Calculated properties

Q: What does r2SCAN+rVV10 give for the reaction Ta-O + H2O → Ta-OH + H-O of one molecule with one Ta-O bond in amorphous-phase Ta2O5 (at one 2.06 Å bond picked for a low transition state, with the attacked Ta bonded to 5 O, and the leaving O to 2 Ta at an angle of 139° to the bond, in the product) (remark: a learned potential made the glass; other bonds change too; the attacked bond doesn't fully break)?
A: The d(Ta–O) between the attacked and leaving atoms is 2.26 Å, the Ta–O_mol distance at the attacked Ta is 2.18 Å, the separation of the migrating hydrogen from the molecule-derived oxygen is 2.77 Å and the separation between the departing oxygen and the hydrogen being transferred is 1.00 Å.